Simulation summary

When an In atom (neighbours O at 2.03, 2.12 and 2.16 Å; H at 1.71 Å; nearest metal Zn at 3.03 Å; 1.71 Å from the defect) at an O vacancy holding two H (charge +2; as one H on metal and a hydroxyl; the missing O was bonded to 2 In and 1 Zn; nearest metals In at 2.0 Å, Zn at 2.5 Å, Zn at 2.8 Å, Zn at 3.7 Å and Ga at 4.0 Å) in reduced-density amorphous InGaZnO4 (ρ = 4.75 g cm⁻³) is calculated with LAK on r2SCAN geometries (remark: such values missed their lab check, which had only other elements; a learned potential made the glass; includes a lasting rearrangement of the glass), the ¹¹⁵In C_Q is -459 MHz and the quadrupolar asymmetry parameter η_Q is 0.08.